DFT results

When a (110)-oriented ordered W0.1Mo0.9 surface (space group P4/mmm) (thickness t = 6.6 Å) is calculated with r2SCAN+SOC, the work function is 4.77 eV.